Crystal	System	Theory	Remark	Result
O vacancy with added S near the amorphous HfO2/amorphous InGa3Zn2O8 interface	0.2 Å from interface 1 on the amorphous HfO2 side	HISS	one site in one model; a metastable level in HSE06; the passivant doesn't stay bonded at the defect; the defect moves or rebonds away from this site; includes a wider rearrangement of the stack; the same calculation in HSE06 missed its lab check	transition level above valence band of amorphous InGa3Zn2O8 (+5/+4) 2.42 eV
Zn on Al's site near the interface of amorphous Al2O3 on amorphous InGa3Zn2O8	0.2 Å into the amorphous Al2O3 from interface 2, at a site bonded to 4 O	TASK	one site in one model; a metastable level in HSE06; the glass itself may hold the carrier; the same calculation in HSE06 missed its lab check	transition level above valence band of amorphous InGa3Zn2O8 (0/-1) 0.52 eV